Simulation summary

compound & space group & case & functional & remark & result & expt. \\
\hline
monoclinic In$_{4}$Al$_{2}$N$_{5}$As & Cm & Zn incorporated on the Al sublattice (4-fold site), 1 in 6 & HISS & - & density of states within about 0.4 eV of the Fermi level 0.023 states/eV per atom & - \\
cubic WPt$_{12}$ & Im$\bar{3}$ & neutral C interstitial, 26-atom cell & OFR2 & - & density of states within about 0.4 eV of the Fermi level 0.981 states/eV per atom & - \\
tetragonal Ir$_{2}$ZnAl & P4/mmm & Ag incorporated on the Ir sublattice, 1 in 16 & DFT (r2SCAN) & - & density of states within about 0.4 eV of the Fermi level 0.234 states/eV per atom & - \\
trigonal V$_{4}$In$_{2}$CN & P$\bar{3}$m1 & O incorporated on the C sublattice, 1 in 4 & SOGGA & - & density of states within about 0.4 eV of the Fermi level 0.825 states/eV per atom & - \\
FeGe2 & I4/mcm & - & DFT-LDA & - & density of states within about 0.4 eV of the Fermi level 0.614 states/eV per atom; spin polarisation near the Fermi level -35.17 %; largest spin moment on one atom 1.112 μB & ordered moment 1 μB (for Fe, 4.2 K, approximate) \\
rhombohedral Ti$_{4}$NbC$_{3}$N$_{2}$ & R$\bar{3}$m & Cr incorporated on the Ti sublattice (site 1 of 2), 1 in 16 & DFT (r2SCAN) & - & density of states within about 0.4 eV of the Fermi level 0.290 states/eV per atom; spin polarisation near the Fermi level -2.87 %; net spin moment of the cell 2.044 μB; largest spin moment on one atom 2.221 μB & - \\
URh₂Ge₂ & Cmme, #67 & - & DFT-LDA & not the ground state & density of states within about 0.4 eV of the Fermi level 1.759 states/eV per atom; spin polarisation near the Fermi level 60.66 %; largest spin moment on one atom 1.678 μB & - \\
orthorhombic Ge$_{3}$Si$_{3}$C$_{4}$ & Imm2 & In incorporated on the Ge sublattice (site 1 of 3), 1 in 15 & DFT (PBEsol) & doubtful: it relaxed to a cell whose proportions differ from the given one's by over 8% & density of states within about 0.4 eV of the Fermi level 0.128 states/eV per atom & - \\
rhombohedral CaCu$_{3}$S$_{3}$ & R$\bar{3}$ & Ba incorporated on the Ca sublattice, 1 in 8 & hybrid DFT (HSE06) & - & density of states within about 0.4 eV of the Fermi level 0.466 states/eV per atom & - \\
tetragonal ScTiRh & P4/nmm & Fe incorporated on the Rh sublattice, 1 in 8 & DFT (r2SCAN) & - & density of states within about 0.4 eV of the Fermi level 0.858 states/eV per atom & - \\
tetragonal Y$_{2}$Ni$_{4}$AlSi$_{3}$ & P$\bar{4}$m2 & - & DFT (r2SCAN) & - & density of states within about 0.4 eV of the Fermi level 0.563 states/eV per atom & - \\
monoclinic Ti$_{2}$ZnO & P2$_{1}$/m & neutral vacant Zn site, 32-atom cell & hybrid DFT (HSE06) & - & density of states within about 0.4 eV of the Fermi level 0.505 states/eV per atom & - \\